Computed values

Calculations on aniline adsorbed on clean Mo(110) (undissociated, 0.89 molecules/nm²) with vdW-DF2 yield a d_min(C_ads-Mo_surf) of 2.35 angstrom. With vdW-DF2, we obtain for SiPh(OMe)3 adsorbed on bare β-Mo2N(001) (undissociated, 0.69 molecules/nm²) (remark: the surface is metastable, as it has a lower form) a d_min(C_ads-Mo_surf) of 2.29 angstrom.